{"compound": "2H-aluminium nitride", "system": "Mg_Al–Mg_Al center, charge -1, spin 1/2, about Cs symmetry, nucleus: Al with 4 N at 1.85 to 1.90 Å, 2.95 Å from the atom with the most spin", "method": "HSE06 hybrid DFT", "remark": "the isotropic part lacks core polarization", "principal ²⁷Al hyperfine value (smallest in size) [MHz]": 2.85, "principal ²⁷Al hyperfine value (middle in size) [MHz]": 2.97, "principal ²⁷Al hyperfine value (largest in size) [MHz]": 4.05}
{"compound": "alpha-aluminum(III) oxide", "space_group": "No. 167", "system": "Si_Al–Zr_Al center, charge +1, spin 1/2, about C1 symmetry, nucleus: Al with 6 O at 1.84 to 1.98 Å, 3.57 Å from the atom with the most spin", "method": "HSE06 hybrid DFT", "remark": "this charge is never the stable one; the isotropic part lacks core polarization", "principal ²⁷Al hyperfine value (smallest in size) [MHz]": 8.12, "principal ²⁷Al hyperfine value (middle in size) [MHz]": 8.25, "principal ²⁷Al hyperfine value (largest in size) [MHz]": 10.4}